CsBiS2 (P21/c): theory against experiment

Band gap. Calculations give 2.17 eV with r2SCAN and 2.65 eV with HSE06. Measurements give 1.43 eV (β, CsSbS2 type).